Simulation summary

formula	symmetry	functional	mean Dy-site bond distance (CN = 6) [Å]
RbKDy₂S₄	C2/m, no. 12	DFT-PBE	2.778